When monolayer WS2 on monolayer MoS2 in the antiparallel AbA CbC configuration (stacking written from the bottom layer up, anion sites capitalized, lattice mismatch fully accommodated by strain, field-effect doping with two symmetric gates, 300 K electronic temperature, no relaxation upon doping) is calculated with rev-vdW-DF2 with spin-orbit coupling (remark: not checked against measurements), the fraction of the doped electrons in layer 1 from the bottom at n = 0.3×10¹³ cm⁻² is 0.94, the fraction of the doped electrons in layer 2 from the bottom at n = 0.3×10¹³ cm⁻² is 0.06, the fraction of the doped electrons in layer 1 from the bottom at n = 1×10¹³ cm⁻² is 0.87, the fraction of the doped electrons in layer 2 from the bottom at n = 1×10¹³ cm⁻² is 0.13, the fraction of the doped electrons in layer 1 from the bottom at n = 3×10¹³ cm⁻² is 0.72 and the fraction of the doped electrons in layer 2 from the bottom at n = 3×10¹³ cm⁻² is 0.28. We ran DFT-LDA on a 4-layer stack of H-MoTe2 in AbA BcB CaC AbA stacking (stacking order: bottom → top, anions: uppercase, doping: symmetric dual gate, carrier temperature: 300 K, geometry: fixed) (remark: not checked against measurements) and found that its fraction of the doped electrons in layer 1 from the bottom at n = 0.3×10¹³ cm⁻² is 0.34, its fraction of the doped electrons in layer 2 from the bottom at n = 0.3×10¹³ cm⁻² is 0.40, its fraction of the doped electrons in layer 3 from the bottom at n = 0.3×10¹³ cm⁻² is 0.20, its fraction of the doped electrons in layer 4 from the bottom at n = 0.3×10¹³ cm⁻² is 0.05, its fraction of the doped electrons in layer 1 from the bottom at n = 1×10¹³ cm⁻² is 0.34 and its fraction of the doped electrons in layer 2 from the bottom at n = 1×10¹³ cm⁻² is 0.39. When parallel bilayer GaS with AbbA BccB stacking (stacking order: bottom → top, anions: uppercase, doping: symmetric dual gate, carrier temperature: 300 K, geometry: fixed) is calculated with DFT-LDA (remark: not checked against measurements), the fraction of the doped electrons in layer 1 from the bottom at n = 0.3×10¹³ cm⁻² is 0.52, the fraction of the doped electrons in layer 2 from the bottom at n = 0.3×10¹³ cm⁻² is 0.48, the fraction of the doped electrons in layer 1 from the bottom at n = 1×10¹³ cm⁻² is 0.51, the fraction of the doped electrons in layer 2 from the bottom at n = 1×10¹³ cm⁻² is 0.49, the fraction of the doped electrons in layer 1 from the bottom at n = 3×10¹³ cm⁻² is 0.50 and the fraction of the doped electrons in layer 2 from the bottom at n = 3×10¹³ cm⁻² is 0.50. We ran DFT-LDA on a bilayer of MoSSe (S-Mo-Se from the bottom) on MoSSe (Se-Mo-S from the bottom) in AbA BcB stacking (sites lettered from the bottom, anions in capitals, doped by two symmetric gates, carriers at 300 K, atoms held fixed) (remark: not checked against measurements) and found that its fraction of the doped electrons in layer 1 from the bottom at n = 0.3×10¹³ cm⁻² is 0.65, its fraction of the doped electrons in layer 2 from the bottom at n = 0.3×10¹³ cm⁻² is 0.35, its fraction of the doped electrons in layer 1 from the bottom at n = 1×10¹³ cm⁻² is 0.64, its fraction of the doped electrons in layer 2 from the bottom at n = 1×10¹³ cm⁻² is 0.36, its fraction of the doped electrons in layer 1 from the bottom at n = 3×10¹³ cm⁻² is 0.61 and its fraction of the doped electrons in layer 2 from the bottom at n = 3×10¹³ cm⁻² is 0.39. We ran DFT-LDA on 2L α-In2Se3 (AbBcA/BaCcB, tetrahedral sides outward) (stacking order: bottom → top, anions: uppercase, doping: symmetric dual gate, carrier temperature: 300 K, geometry: fixed) (remark: not checked against measurements) and found that its fraction of the doped electrons in layer 1 from the bottom at n = 0.3×10¹³ cm⁻² is 0.48, its fraction of the doped electrons in layer 2 from the bottom at n = 0.3×10¹³ cm⁻² is 0.52, its fraction of the doped electrons in layer 1 from the bottom at n = 1×10¹³ cm⁻² is 0.48, its fraction of the doped electrons in layer 2 from the bottom at n = 1×10¹³ cm⁻² is 0.52, its fraction of the doped electrons in layer 1 from the bottom at n = 3×10¹³ cm⁻² is 0.48 and its fraction of the doped electrons in layer 2 from the bottom at n = 3×10¹³ cm⁻² is 0.52. When an α-In2Se3-type In2S3 bilayer with AbBcA BaCcB stacking and the fourfold-coordinated cations of both layers away from the interface (stacking order: bottom → top, anions: uppercase, doping: symmetric dual gate, carrier temperature: 300 K, geometry: fixed) is calculated with r2SCAN+rVV10 (remark: not checked against measurements), the fraction of the doped electrons in layer 1 from the bottom at n = 0.3×10¹³ cm⁻² is 0.52, the fraction of the doped electrons in layer 2 from the bottom at n = 0.3×10¹³ cm⁻² is 0.48, the fraction of the doped electrons in layer 1 from the bottom at n = 1×10¹³ cm⁻² is 0.51, the fraction of the doped electrons in layer 2 from the bottom at n = 1×10¹³ cm⁻² is 0.49, the fraction of the doped electrons in layer 1 from the bottom at n = 3×10¹³ cm⁻² is 0.50 and the fraction of the doped electrons in layer 2 from the bottom at n = 3×10¹³ cm⁻² is 0.50. When an antiparallel-stacked HfSe2 bilayer in the AbC AcB configuration (stacking order: bottom → top, anions: uppercase, doping: symmetric dual gate, carrier temperature: 300 K, geometry: fixed) is calculated with rev-vdW-DF2 with spin-orbit coupling (remark: not checked against measurements), the fraction of the doped electrons in layer 1 from the bottom at n = 0.3×10¹³ cm⁻² is 0.15, the fraction of the doped electrons in layer 2 from the bottom at n = 0.3×10¹³ cm⁻² is 0.85, the fraction of the doped electrons in layer 1 from the bottom at n = 1×10¹³ cm⁻² is 0.28, the fraction of the doped electrons in layer 2 from the bottom at n = 1×10¹³ cm⁻² is 0.72, the fraction of the doped electrons in layer 1 from the bottom at n = 3×10¹³ cm⁻² is 0.40 and the fraction of the doped electrons in layer 2 from the bottom at n = 3×10¹³ cm⁻² is 0.60. We ran r2SCAN+rVV10 on monolayer MoSe2 on monolayer WSe2 at 0° twist with AbA CaC stacking (stacking written from the bottom layer up, anion sites capitalized, lattice mismatch fully accommodated by strain, field-effect doping with two symmetric gates, 300 K electronic temperature, no relaxation upon doping) (remark: not checked against measurements) and found that its fraction of the doped electrons in layer 1 from the bottom at n = 0.3×10¹³ cm⁻² is 0.02, its fraction of the doped electrons in layer 2 from the bottom at n = 0.3×10¹³ cm⁻² is 0.98, its fraction of the doped electrons in layer 1 from the bottom at n = 1×10¹³ cm⁻² is 0.04, its fraction of the doped electrons in layer 2 from the bottom at n = 1×10¹³ cm⁻² is 0.96, its fraction of the doped electrons in layer 1 from the bottom at n = 3×10¹³ cm⁻² is 0.14 and its fraction of the doped electrons in layer 2 from the bottom at n = 3×10¹³ cm⁻² is 0.86. We ran DFT-LDA on an antiparallel-stacked PtSe2 bilayer in the AbC AcB configuration (stacking order: bottom → top, anions: uppercase, doping: symmetric dual gate, carrier temperature: 300 K, geometry: fixed) (remark: not checked against measurements) and found that its fraction of the doped electrons in layer 1 from the bottom at n = 0.3×10¹³ cm⁻² is 0.46, its fraction of the doped electrons in layer 2 from the bottom at n = 0.3×10¹³ cm⁻² is 0.54, its fraction of the doped electrons in layer 1 from the bottom at n = 1×10¹³ cm⁻² is 0.46, its fraction of the doped electrons in layer 2 from the bottom at n = 1×10¹³ cm⁻² is 0.54, its fraction of the doped electrons in layer 1 from the bottom at n = 3×10¹³ cm⁻² is 0.45 and its fraction of the doped electrons in layer 2 from the bottom at n = 3×10¹³ cm⁻² is 0.55. We ran rev-vdW-DF2 on a pair of parallel-oriented MoSi2N4 septuple layers stacked AbBcBbA BcCaCcB from bottom to top (stacking order: bottom → top, anions: uppercase, doping: symmetric dual gate, carrier temperature: 300 K, geometry: fixed) (remark: not checked against measurements) and found that its fraction of the doped electrons in layer 1 from the bottom at n = 0.3×10¹³ cm⁻² is 0.05, its fraction of the doped electrons in layer 2 from the bottom at n = 0.3×10¹³ cm⁻² is 0.95, its fraction of the doped electrons in layer 1 from the bottom at n = 1×10¹³ cm⁻² is 0.25, its fraction of the doped electrons in layer 2 from the bottom at n = 1×10¹³ cm⁻² is 0.75, its fraction of the doped electrons in layer 1 from the bottom at n = 3×10¹³ cm⁻² is 0.40 and its fraction of the doped electrons in layer 2 from the bottom at n = 3×10¹³ cm⁻² is 0.60. When an antiparallel-stacked ZrSe2 bilayer in the AbC AcB configuration (stacking order: bottom → top, anions: uppercase, doping: symmetric dual gate, carrier temperature: 300 K, geometry: fixed) is calculated with rev-vdW-DF2 with spin-orbit coupling (remark: not checked against measurements), the fraction of the doped electrons in layer 1 from the bottom at n = 0.3×10¹³ cm⁻² is 0.10, the fraction of the doped electrons in layer 2 from the bottom at n = 0.3×10¹³ cm⁻² is 0.90, the fraction of the doped electrons in layer 1 from the bottom at n = 1×10¹³ cm⁻² is 0.22, the fraction of the doped electrons in layer 2 from the bottom at n = 1×10¹³ cm⁻² is 0.78, the fraction of the doped electrons in layer 1 from the bottom at n = 3×10¹³ cm⁻² is 0.37 and the fraction of the doped electrons in layer 2 from the bottom at n = 3×10¹³ cm⁻² is 0.63. When a 4-layer stack of InSe in AbbA BccB CaaC AbbA stacking (stacking order: bottom → top, anions: uppercase, doping: symmetric dual gate, carrier temperature: 300 K, geometry: fixed) is calculated with DFT-LDA (remark: not checked against measurements), the fraction of the doped electrons in layer 1 from the bottom at n = 0.3×10¹³ cm⁻² is 0.21, the fraction of the doped electrons in layer 2 from the bottom at n = 0.3×10¹³ cm⁻² is 0.26, the fraction of the doped electrons in layer 3 from the bottom at n = 0.3×10¹³ cm⁻² is 0.27, the fraction of the doped electrons in layer 4 from the bottom at n = 0.3×10¹³ cm⁻² is 0.25, the fraction of the doped electrons in layer 1 from the bottom at n = 1×10¹³ cm⁻² is 0.22 and the fraction of the doped electrons in layer 2 from the bottom at n = 1×10¹³ cm⁻² is 0.26.